Simulation summary

Task: estimate the HSE06 result for Mo6Ti7Hf (Pm, No. 6) (remark: doubtful: it includes the strain energy of another functional's geometry).
Answer: mixing energy relative to Ti4Mo3 and Hf4Mo3 in the R-3m structure 4.703 meV/atom